Calculated properties

HfZrAl (No. 194) by vdW-DF => density of states within about 0.2 eV of the Fermi energy 0.996 states/eV per atom, isotropic shear modulus μ (Hill approximation) 53.11 GPa, Young's modulus E in the Hill approximation 136.3 GPa, elastic modulus C11 177.7 GPa, elastic modulus C12 89.12 GPa, elastic modulus C13 58.00 GPa